Computed values

## an O vacancy with added SH near the interface of amorphous HfO2 on amorphous In2O3, 0.6 Å into the amorphous In2O3 from interface 1
HISS results
remark: one site in one model; shallow levels aren't counted; the passivant doesn't stay bonded at the defect; includes a wider rearrangement of the stack
stable charge with the Fermi level at the VBM of amorphous In2O3: 3 e
stable charge with the Fermi level at the CBM of amorphous In2O3: 1 e